DFT results

F on O's site in amorphous InGaZnO4 of low density (4.75 g/cm³), at an O site originally bonded to Ga at 1.83 Å, In at 2.10 Å, In at 2.21 Å
functional: HSE06 (relaxed in HSE06)
remark: a learned potential made the glass; not checked against measurements; one site in one model
Fermi level, counted upwards from the conduction band minimum, at which the ion takes two electrons and parts into a neutral O vacancy and a distant ion (charge +1): 0.10 eV